Calculated properties

Li$_2$GeSe$_3$ in Cmc2$_1$, no. 36 | HSE06 hybrid DFT | calculated direct gap E$_g$^dir: 2.73 eV | calculated fundamental gap including spin–orbit effects: 2.45 eV
ordered Ba$_{0.5}$Sr$_{1.5}$NBr in R$\bar{3}$m, no. 166 | r2SCAN meta-GGA | calculated direct gap E$_g$^dir: 1.78 eV
GaO in Pbca | HSE06 hybrid DFT | calculated direct gap E$_g$^dir: 2.94 eV | calculated fundamental gap including spin–orbit effects: 2.94 eV | theoretical density: 4.90 g/cc | decomposition energy (negative if stable): -42 meV per atom
K$_{16}$B$_8$O$_{21}$ in P1, no. 1 | HSE06 hybrid DFT | calculated direct gap E$_g$^dir: 5.28 eV | theoretical density: 2.49 g/cc | decomposition energy (negative if stable): 22 meV per atom